First-principles data

Q: What does r2SCAN give for AlNaO8Si3 (P-1) (remark: without LO-TO splitting)?
A: The highest Γ-point phonon frequency is 1167 cm⁻¹.

Q: What does r²SCAN+rVV10 give for Ba2HfO7W (Ama2) (remark: without LO-TO splitting)?
A: The highest Γ-point phonon frequency is 879 cm⁻¹.